Simulation summary

ordered InP0.25As0.5Sb0.25 [I-42m, #121], titanium on the indium site, 1 out of 16 by PBEsol -> total spin magnetic moment of the cell 0.926 μB, largest atomic spin magnetic moment 0.649 μB
alpha-La2W2O9, barium on the lanthanum site (site 2 of 2), 1 out of 4 by r2SCAN+D3(BJ) -> total spin magnetic moment of the cell 1 μB, largest atomic spin magnetic moment 0.528 μB
Sr2LaNbN4 [Pmn2_1, #31], neutral niobium monovacancy, 32-site supercell by PBEsol -> total spin magnetic moment of the cell 5 μB
GdTaO4 [P2/c], La substituting for Ta, 1 in 4 by r2SCAN -> total spin magnetic moment of the cell 26 μB, largest atomic spin magnetic moment 6.744 μB
LaFe2 [Fd-3m], neutral O interstitial, 24-atom cell by PBEsol (remark: doubtful) -> total spin magnetic moment of the cell 24.36 μB
ZrS2I2 [C2/m, #12], neutral antisite zirconium on the sulfur sublattice (site 1 of 2), 30-site supercell by r2SCAN+D3(BJ) -> total spin magnetic moment of the cell 2 μB, largest atomic spin magnetic moment 0.904 μB
CaY2O4 [Cmcm, #63], vanadium on the yttrium site, 1 out of 8 by r2SCAN+D3(BJ) -> total spin magnetic moment of the cell 2 μB, largest atomic spin magnetic moment 1.599 μB
NiHgF6 [R-3, #148], neutral mercury monovacancy, 32-site supercell by r2SCAN+rVV10 -> total spin magnetic moment of the cell 2 μB, largest atomic spin magnetic moment 0.204 μB
La2FeSnO6 [R-3, #148], yttrium on the lanthanum site, 1 out of 6 by PBEsol (remark: not the ground state) -> total spin magnetic moment of the cell 12 μB, largest atomic spin magnetic moment 3.457 μB
hexagonal Gd2O3 [P-3m1], N substituting for O (6-fold site), 1 in 18 by r2SCAN -> total spin magnetic moment of the cell 85 μB, largest atomic spin magnetic moment 6.909 μB
ordered Cs1.5Rb0.5Te [P-4m2, #115], neutral cesium monovacancy (site 2 of 3), 24-site supercell by r2SCAN -> total spin magnetic moment of the cell 1 μB, largest atomic spin magnetic moment 0.159 μB
Rb2MnHgCl6 [I4/mmm, #139], bromine on the chlorine site, 1 out of 18 by r2SCAN (remark: not the ground state) -> total spin magnetic moment of the cell 15 μB, largest atomic spin magnetic moment 4.496 μB
orthorhombic SrSnO3 [Pnma, #62], indium on the tin site, with 25% indium by vdW-DF-cx (remark: doubtful: the moment doesn't fit the electron count, so bands are partly filled on this k-mesh) -> total spin magnetic moment of the cell 0.832 μB, largest atomic spin magnetic moment 0.101 μB
Cr3GeC [Cmcm], Si substituting for Ge, 1 in 6 by r2SCAN (remark: doubtful) -> total spin magnetic moment of the cell 20.64 μB
1T-PtS2 [P-3m1, #164], sodium on the platinum site, 1 out of 9 by HSE06 (remark: doubtful) -> total spin magnetic moment of the cell 0.000 μB, largest atomic spin magnetic moment 0.000 μB
SrI2 [Pbca, #61], tellurium on the iodine site (3-fold site), 1 out of 16 by AM05 -> total spin magnetic moment of the cell 1 μB
Zn2TiO4 [P4_322, #95], manganese on the zinc site (4-fold site), 1 out of 8 by PBEsol -> total spin magnetic moment of the cell 5 μB, largest atomic spin magnetic moment 3.938 μB
Ag2CuAsO4 [P1, #1], chlorine on the oxygen site (site 3 of 4), 1 out of 16 by rVV10 (remark: doubtful) -> total spin magnetic moment of the cell 0.185 μB, largest atomic spin magnetic moment 0.100 μB
orthorhombic FeSi2, lithium on the silicon site (site 1 of 2), 1 out of 16 by LDA (remark: doubtful: the moment doesn't fit the electron count, so bands are partly filled on this k-mesh) -> total spin magnetic moment of the cell 1.2 μB, largest atomic spin magnetic moment 0.614 μB
Rb2CaCl2I2 [I4/mmm, #139], neutral antisite rubidium on the calcium sublattice, 35-site supercell by PBEsol -> total spin magnetic moment of the cell 0.925 μB, largest atomic spin magnetic moment 0.140 μB
rutile SnO2 [P42/mnm], Au substituting for Sn, 1 in 8 by vdW-DF (remark: doubtful) -> total spin magnetic moment of the cell 0.469 μB, largest atomic spin magnetic moment 0.165 μB
Mg2Zn2S3Se [Pm], neutral Mg vacancy (next to 4 S), 32-atom cell by PBEsol (remark: doubtful: the moment doesn't fit the electron count, so bands are partly filled on this k-mesh) -> total spin magnetic moment of the cell 1.426 μB, largest atomic spin magnetic moment 0.168 μB
akimotoite (MgSiO3) [R-3], C substituting for O, 1 in 42 by AM05 -> total spin magnetic moment of the cell 1.999 μB, largest atomic spin magnetic moment 0.753 μB
CuSiO3 [Pmma, #51], molybdenum on the silicon site, 1 out of 8 by r2SCAN (remark: not the ground state) -> total spin magnetic moment of the cell 7.954 μB, largest atomic spin magnetic moment 0.717 μB
FrAg2CuSe2 [C2/m], neutral Ag vacancy, 24-atom cell by PBEsol (remark: doubtful) -> total spin magnetic moment of the cell 0.336 μB, largest atomic spin magnetic moment 0.052 μB
Ti10Ga3As3 [P-62m], V substituting for Ti (next to 2 As, 3 Ga and 10 Ti), 1 in 20 by r2SCAN (remark: doubtful) -> total spin magnetic moment of the cell 0.111 μB
CsClF6 [R-3], neutral F interstitial, 24-atom cell by PBEsol+D3 -> total spin magnetic moment of the cell 1 μB, largest atomic spin magnetic moment 0.504 μB
ordered Mg0.5Zn0.5Sc2O4 [R3m, #160], neutral scandium monovacancy (6-fold site), 28-site supercell by r2SCAN -> total spin magnetic moment of the cell 3 μB, largest atomic spin magnetic moment 0.776 μB
TiN3Cl3 [P-1, #2], oxygen on the chlorine site (site 3 of 3), with 8.33% oxygen by r2SCAN+D3(BJ) -> total spin magnetic moment of the cell 1 μB, largest atomic spin magnetic moment 0.487 μB
chalcopyrite CuGaSe2, sodium on the gallium site, 1 out of 10 by r2SCAN (remark: doubtful: the moment doesn't fit the electron count, so bands are partly filled on this k-mesh) -> total spin magnetic moment of the cell 1.177 μB, largest atomic spin magnetic moment 0.065 μB
HP2-SiS2, tungsten on the silicon site (site 1 of 3), 1 out of 12 by optB88-vdW -> total spin magnetic moment of the cell 2 μB, largest atomic spin magnetic moment 1.244 μB
MgCdZnSe3 [P3m1, #156], phosphorus on the selenium site (next to 1 Cd and 3 Mg), 1 out of 12 by r2SCAN (remark: doubtful: the moment doesn't fit the electron count, so bands are partly filled on this k-mesh) -> total spin magnetic moment of the cell 0.778 μB, largest atomic spin magnetic moment 0.290 μB